Computed values

1. gaseous Ta(SiCl3)Cl4, name: tetrachloro(trichlorosilyl)tantalum: ωB97X-D3(BJ) Ta-Si distance 2.565 Å, shortest Ta-Cl distance (center to ligand) 2.255 Å, longest Ta-Cl distance (center to ligand) 2.299 Å, smallest Cl-Ta-Cl angle 94 degrees, largest Cl-Ta-Cl angle 160 degrees, smallest Cl-Ta-Si angle 80 degrees